NiAl (space group Pm-3m) (compression ∥ [110], all other σij = 0) was studied in r²SCAN, where its E (small strain) equals 223 GPa.
Within r²SCAN, WC (space group P-6m2) (WC-type structure, in tension along [10-10], other stresses relaxed) is found to have an E (small strain) of 642 GPa.
Within r²SCAN, HfO2 (space group P2_1/c) (baddeleyite cell with a < b < c and monoclinic angle 100°, compressed in the [100] direction, free to deform laterally and in shear) is found to have an E (small strain) of 243 GPa.
Within r²SCAN, Mo (space group Im-3m) ([111] tensile deformation with full transverse and shear relaxation) is found to have an E (small strain) of 268 GPa.
WSe2 (space group P6_3/mmc) (polytype 2H, tensile axis [0001], other σij = 0) was studied in r²SCAN+rVV10, where its E (small strain) equals 47 GPa.
TaN (space group P-6m2) (structure type WC, tensile axis ∥ [10-10], other σij = 0) was studied in r²SCAN, where its E (small strain) equals 595 GPa.
Within r²SCAN, InSb (space group F-43m) ([110] tensile deformation with full transverse and shear relaxation) is found to have an E (small strain) of 60 GPa.
GaAs (space group F-43m) ([211] tensile deformation with full transverse and shear relaxation) was studied in r²SCAN, where its E (small strain) equals 121 GPa.